Calculated properties

* GaAlV2O8 in Cm: r2SCAN, of the electrons alone, at long wavelengths refractive index 2.212, birefringence 0.323
* ordered Cs0.5Rb0.25K0.25O in P-6m2: hybrid DFT (HSE06) calculated band gap 3.2 eV
* calcium lanthanum nitride (CaLaN) in R3m: r2SCAN+rVV10 formation energy -1.0 eV per atom
* barium gallate (BaGa2O4) in I-4: DFT (r2SCAN) volume 17 Å³ per atom
* C4 Ca1 Cd1 N4 Se4 in C2: r2SCAN, of the electrons alone, at long wavelengths refractive index 1.895, birefringence 0.101
* NaBaCd4As4 in P2/m, wavelength: 1550, thickness: 10: DFT (r2SCAN) least plasma energy over polarisations 1.61 eV, reflectance at 1550 nm 57 %, plasmonic quality −ε1/ε2 at 1550 nm 0.43, lightness L* 60, redness a* 1, yellowness b* -11
* thallium tin sulfide (Tl2Sn2S3) in C2/c: r2SCAN+rVV10 formation energy -0.5 eV per atom
* nickel phosphide (NiP4) in P2_1/c: DFT (r2SCAN) density 4.02 g/cm³, cohesive energy 3.86 eV/atom, states at Fermi level 0.457 per eV per atom
* C1 N1 Nb2 in P-6m2: r2SCAN+rVV10 formation energy -0.9 eV per atom
* intermetallic TiHg4 in Im-3m: DFT (PBEsol) formation energy 0.2 eV per atom
* AlVO4 in Imma: DFT (r2SCAN) calculated band gap 1.5 eV
* Ga5Te6Cl3 in Pm: PET-MAD, harmonic (on a structure that the potential relaxed and DFT didn't) lowest optical phonon at Γ (negative if imaginary) by a learned potential 30 cm⁻¹, highest phonon at Γ without the LO shift by a learned potential 383 cm⁻¹, lowest phonon among the waves that double the cell (negative if imaginary) by a learned potential 8 cm⁻¹, most imaginary phonon (negative, or 0 if there is none) by a learned potential 0 cm⁻¹, top of the phonon spectrum by a learned potential 384 cm⁻¹, mean phonon frequency by a learned potential 136 cm⁻¹
* B2 YbAg: r2SCAN+rVV10 density 10.10 g/cm³, energy above competing phases -42 meV/atom, cohesive energy 3.05 eV/atom, states at Fermi level 1.02 per eV per atom; vs experiment: density 9.36 g/cm³ (high-temperature form, CsCl type, X-ray density, X-ray diffraction)
* lanthanum scandium germanide (LaScGe) in I4/mmm: r2SCAN+rVV10 density 5.51 g/cm³, energy above competing phases -37 meV/atom, cohesive energy 5.01 eV/atom, states at Fermi level 0.51 per eV per atom
* TbHg6Tl in Fm-3m: DFT (r2SCAN) volume 25 Å³ per atom
* sodium copper silver antimonide (Na4CuAgSb2) in C2/m: r2SCAN+rVV10 volume 25 Å³ per atom